Simulation summary

ferroelectric orthorhombic HfO₂ (space group Pca21) with 1.56% of the anion sites occupied by S, unstrained Hf₃₂O₆₃S supercell
functional: r2SCAN+rVV10
⟨Z*⟩ of Hf: 5.21 e
⟨Z*⟩ of O: -2.62 e
⟨Z*⟩ of S: -1.84 e

ZnInGaO4 (R3m), Pt on In's site, ordered model, charge +1
functional: r2SCAN + T-matrix
remark: not checked against measurements; the defect's scattering is probably a little low; a charged defect's resonance can depend on the cell's size; the real, disordered material conducts heat much less well
lowest phonon resonance frequency (sharp or broad resonance) in the scattering phase shifts: 2.6 THz

encounter complex of Pt(PF₃)₃ and CH₃CH₂I en route to the oxidative-addition product Pt(C₂H₅)I(PF₃)₃ in the gas phase, singlet state
functional: ωB97M-V//ωB97X-D3(BJ)
remark: not checked against measurements
H_rel (298 K, separated reactants as zero): -49.5 kJ/mol

sinoite (Si₂N₂O), complex formed by silicon-site aluminum and silicon-site aluminum (Al_Si–Al_Si), charge -1, spin 1/2, about C1 symmetry, nucleus: Si with 1 O at 1.62 Å and 3 N at 1.71 to 1.73 Å, 1.73 Å from the atom with the most spin
functional: HSE06
remark: the isotropic part lacks core polarization
²⁹Si principal hyperfine coupling constant (smallest in magnitude): 30.3 MHz
intermediate-magnitude principal value of the ²⁹Si hyperfine tensor: 31.5 MHz
²⁹Si A-tensor eigenvalue of greatest magnitude: 31.7 MHz

amorphous SiO2 with 4.1 OH per nm², band of the rock of CH3 bonded to Si (mixed with the antisymmetric Si-C stretch of CH3 bonded to Si; the 3rd highest in wavenumber of 3 such; one mode per cell) at the reacting site after the step O-H* + SiMe3(NEt2) → O-SiMe2(NEt2)* + CH4, 1.5 nm² cell
functional: r2SCAN+rVV10
remark: one small patch, and a learned potential made the glass; the product may have lower forms
contribution of the assigned motion to the band: 56 %

C at the Σ11 (113)[1-10] symmetric tilt grain boundary in fcc Au, one solute atom per 0.71 nm²
functional: PBEsol
remark: only its sign in r2SCAN was checked against measurements
Rice-Wang change in cleavage work per impurity atom (negative when embrittling), impurity at its minimum-energy site on either cleaved surface: -0.50 eV

H₃O⁺-assisted cleavage of the Ti–O bond by HF in water for the Ti(OH)₂F-OTi(OH)₃ cluster model of TiO₂, route starting with metal binding of the new group, in 1 M pre-associated etchant with 3 extra explicit solvent waters
functional: ωB97M-V/C-PCM//B3LYP-D4
remark: this method missed its lab check; includes the metal's uptake of water; the metal may hold too few waters; forms with a further bridge, which can be much lower, were left out
G(reactant complex) − G(separated reactants) at 25 °C: -63.6 kJ/mol
G_rel of the Ti–F bond-forming, H-transfer transition state TS1 (25 °C, zero at separated reactants): -45.4 kJ/mol
ΔG(separated reactants → intermediate) at 25 °C, with the bond still intact and a new ligand other than water on the metal: -116.2 kJ/mol
ΔG(isolated reactants → transition state 2) for cleavage of the Ti–O bond at 25 °C: -41.3 kJ/mol
ΔG_PC relative to isolated reactants (T = 25 °C): -73.0 kJ/mol

bare Si(111), with adatoms and rest atoms (2×2), surface Si atom (bonded to 5 Si; 2.3 Å below the adsorbate-free surface's top heavy atom) beside reacted AlMe3 (split into C2H6Al (on Si) and CH3 (on Si)), coverage 0.65 per nm²
functional: HSE06 ΔSCF on r2SCAN+rVV10 geometries
remark: its lab check passed, but had no case like this; the real surface's full reconstruction is left out; other products may be lower
Si 2p3/2 BE (vs. E_vac of the adsorbate-free surface, one-point calibration to experiment): 104.07 eV
Si 2p3/2 CLS relative to the substrate component: -0.03 eV

pristine TiN(100), Mg atom (bonded to 6 C, and to N of the surface) of intact adsorbed MgCp2, at a coverage of 0.86/nm²
functional: r2SCAN on r2SCAN+rVV10 geometries
remark: partly dissociated, with a bond stretched by over 18%
ground-state QTAIM charge of Mg: 1.62 e
Bader charge on Mg in the core-hole state, including the charge of the hole: 1.72 e
increase in the adsorbate's Bader electron population with the core hole (an overestimate of the charge transfer): 0.80

amorphous In-Ga-Zn oxide (In:Ga:Zn = 10:1:1), 60 In atoms, defect-free, quenched sample 6
functional: r²SCAN
remark: not checked against measurements; a learned potential made the glass
atom-to-atom spread (1σ) of the initial-state In 1s shift: 0.32 eV
initial-state min(E_B) − ⟨E_B⟩ for In 1s: -0.87 eV
maximum ΔE_B(In 1s) (initial-state, relative to the atoms' mean): 0.76 eV

InAl3P4 (P-43m), C on Al's site, an ordered alloy
functional: r²SCAN
Bader charge of the C atom in charge state +1: -1.04 e
Bader charge of the C atom in charge state 0: -1.45 e
Bader charge of the C atom in charge state -1: -1.70 e

the reaction CH3CH2I* → C2H5* + I* on Ir(111) precovered with 2.9 CH2CHCH2 per nm², 1.03 nm² cell
functional: rev-vdW-DF2
remark: this method missed its lab check on clean surfaces' barriers; the program warned about an electronic state; the layer rearranges into a higher form than its reference, and a lower one may exist
activation energy from the adsorbed reactant: 0.55 eV
E_a,rev (from separately adsorbed products): 1.79 eV
ΔΔE_TS (covered − clean, each vs. gas phase): 0.68 eV

reaction of CH₃C(O)OOH with SiF(OH)(GeH₃)₂ in water to give CH₃COOH and SiF(OH)(GeH₃)(OGeH₃), in pure water, 1 M undissociated molecules, continuum solvation only
functional: DLPNO-CCSD(T)/CBS//B3LYP-D4 plus ωB97M-V/SMD solvation
remark: checked against only a few measurements
Gibbs free energy change for the reaction at 25 °C: -482.7 kJ/mol

β-Si₃N₄(0001) (NH₂: 6.0 nm⁻², NH: 6.0 nm⁻²), band of the symmetric N-H stretch of weakly hydrogen-bonded NH2 bonded to Si (5 modes per cell) at the reacting site before the step N-MoF5* + N2H4 → N-MoF4(NHNH2)* + HF (earlier: MoF6 binds at N-H and loses F as HF; one surface proton had also moved), 1.5 nm² per periodic cell
functional: rev-vdW-DF2
remark: not checked against measurements
infrared intensity per cell for polarization perpendicular to the surface: 30 km/mol

bixbyite Sc₂O₃, silver interstitial defect (Agᵢ), μ_i = μ_i(pure element) for every species
functional: rev-vdW-DF2 with HSE06 band edges
remark: a lower state may be missing; not checked against measurements
midgap formation energy: 4.45 eV
equilibrium charge state for a mid-gap Fermi level: 1 e

Ti₅Si₃ (P6₃/mcm), He bound to the Ti vacancy, lowest in energy of the symmetry-distinct Ti sites, He coordination: 8 Ti + 6 Si
functional: r²SCAN
He vibrational energy ħω (lowest of three modes, frozen host lattice): 45 meV
ħω_2 of He in the frozen host (ω_1 ≤ ω_2 ≤ ω_3): 65 meV
highest of the three localised-mode energies of helium (frozen host): 65 meV

wurtzite GaN (P63mc), Li on Ga's site next to interstitial Li, charge +1, spin 1, about Cs symmetry, nucleus: Ga with 4 N at 1.92 to 1.94 Å, 1.94 Å from the atom with the most spin, mean of 2 alike
functional: HSE06
remark: the isotropic part lacks core polarization
gallium-69 contact hyperfine constant: -52.4 MHz
b(⁶⁹Ga) (axial hf term, A∥ = a + 2b): 0.70 MHz

Al₂O₃/4H-SiC(0001) interface with one nearby Si atom replaced by C, 1.0 Å into the 4H-SiC from interface 1, the Si face, (0001), of 4H-SiC against Al2O3, at a site bonded to 3 C + 1 O, Fermi level at the VBM of 4H-SiC, against graphite and Si
functional: r²SCAN
remark: one site in one model; includes a wider rearrangement of the stack; not checked against measurements
E^f (q = +2): 5.30 eV
E^f (q = 0): 4.26 eV
E^f (q = -1): 7.26 eV

pristine Cu₂O(111), Cl atom (in C3H7Cl2Si; bonded to Si) of reacted Si(nPr)Cl3 (split into C3H7Cl2Si (on Cu and O) and Cl (on Cu)), at a coverage of 0.81/nm²
functional: PBEsol ΔSCF on r2SCAN+rVV10 geometries
remark: not checked against measurements; another termination may be more stable; the surface is metastable, as it has a lower form; includes a rearrangement of the slab; other products may be lower
Cl 2p3/2 CLS vs. Cl bonded to Si in gas-phase Si(nPr)Cl₃: -0.85 eV

reaction Si₃H₈* → SiH₃SiHSiH₃* + H* on Si-terminated TaSi₂(101̄2) precovered with 7.9 CH₃O per nm², slab cell with a surface area of 1.53 nm²
functional: harmonic transition-state theory on rev-vdW-DF2
remark: this method missed its lab check on clean surfaces' barriers; the surface itself rearranges; the layer rearranges into a lower form than its reference; an adsorbed state may be short-lived; it may split as it lands; the layer has a lower arrangement that the search missed; counts from the reactant's rearranged layer; the top may be too high, as its layer is in a higher form than the reactant's; the search may have missed a lower arrangement of the layer; may include a further rebuilding of the surface; getting through the layer probably has a higher barrier; only an estimate, as no saddle converged; further bonds break past the saddle
decadic logarithm of the forward rate coefficient in s⁻¹ at 200 °C: -5.0
decadic logarithm of the forward rate coefficient in s⁻¹ at 300 °C: -2.4
decadic logarithm of the forward rate coefficient in s⁻¹ at 400 °C: -0.6

ferroelectric orthorhombic HfO₂, hafnium-site lutetium (Lu_Hf), charge +1, spin 1, about C1 symmetry, nucleus: Hf with 7 O at 2.02 to 2.18 Å, 3.13 Å from the atom with the most spin
functional: DD-PBE0 on HSE06 geometries
remark: a lower, rearranged state exists; the electron may be partly the host's own
spin-up minus spin-down electron count in the atom's Voronoi cell: -0.023 electrons

bixbyite In₂O₃ (Ia3̄), indium-site magnesium (Mg_In), In position of site symmetry C2, defect charge -1
functional: HSE06 (partly with r2SCAN force constants) + T-matrix
remark: not checked against measurements; the defect's scattering is probably a little low; a charged defect's resonance can depend on the cell's size
lowest phonon resonance frequency (sharp or broad resonance) in the scattering phase shifts: 4.0 THz

ordered Hf₀.₅Zr₀.₅O₂ (Cmmm), platinum interstitial defect (Ptᵢ)
functional: HSE06
minimum Pt–O interatomic distance in charge state +4: 1.97 Å
minimum Pt–O interatomic distance in charge state +2: 1.99 Å
minimum Pt–O interatomic distance in charge state 0: 1.98 Å
minimum Pt–O interatomic distance in charge state -2: 2.27 Å
minimum Pt–O interatomic distance in charge state -4: 2.27 Å

Ti₃SiC₂ (P6₃/mmc), titanium-site cadmium (Cd_Ti), energetically preferred site among the inequivalent ones
functional: r²SCAN
remark: not checked against measurements
defect formation energy of dissolved Cd, chemical potentials fixed by bulk Cd and bulk Ti: 4.57 eV